DFT results

rock-salt yttrium monoselenide(100), terminated by YSe over YSe by r2SCAN => perpendicular relaxation of the outermost yttrium atoms away from the slab's central plane -0.20 Å, perpendicular relaxation of the outermost selenium atoms away from the slab's central plane 0.33 Å
aluminium tantalate(001) (C2/m), terminated by 2 O over Al by r2SCAN => perpendicular relaxation of the outermost oxygen atoms away from the slab's central plane 0.02 Å
SnCuNi₂(100) (Fm3̄m), terminated by half a plane of Ni over CuSn by r2SCAN => perpendicular relaxation of the outermost nickel atoms away from the slab's central plane -0.39 Å
AlMnY₃S₇(101̄0) (P6₃), terminated by half a plane of Mn over S by r2SCAN => perpendicular relaxation of the outermost manganese atoms away from the slab's central plane -0.33 Å
Fe₂Zr₂Hf₃(100) (C2/m), terminated by half a plane of Hf over Hf and Zr by r2SCAN => perpendicular relaxation of the outermost hafnium atoms away from the slab's central plane -0.26 Å
Sc₂N(011̄2) (R3̄m), terminated by Sc over Sc and 2 N by r2SCAN => perpendicular relaxation of the outermost scandium atoms away from the slab's central plane -0.10 Å
Ba₃Bi₂P₄O₁₆(201̄) (C2/c), terminated by BiO over 3 O by r2SCAN => perpendicular relaxation of the outermost bismuth atoms away from the slab's central plane -0.47 Å, perpendicular relaxation of the outermost oxygen atoms away from the slab's central plane 0.06 Å
Ba2TaN3 (C2/c), (001) surface, ending in N over Ba by r2SCAN => perpendicular relaxation of the outermost nitrogen atoms away from the slab's central plane -0.18 Å
Pt₃Ca₅(110) (I4/mcm), terminated by half a plane of Ca₂Pt₂ over 2 Ca by r2SCAN => perpendicular relaxation of the outermost calcium atoms away from the slab's central plane -0.04 Å, perpendicular relaxation of the outermost platinum atoms away from the slab's central plane -0.43 Å
Ba2Re6S11 (R-3c), (01-12) surface, ending in half a plane of S over BaS by r2SCAN => perpendicular relaxation of the outermost sulfur atoms away from the slab's central plane 0.01 Å
Al₂Au₄La₃(201̄) (C2/m), terminated by La over Au by r2SCAN => perpendicular relaxation of the outermost lanthanum atoms away from the slab's central plane -0.40 Å
Al₇Sr₈(110) (P2₁3), terminated by Sr (out of SrAl) over Sr, Al (out of SrAl) and Sr by r2SCAN => perpendicular relaxation of the outermost strontium atoms away from the slab's central plane -0.16 Å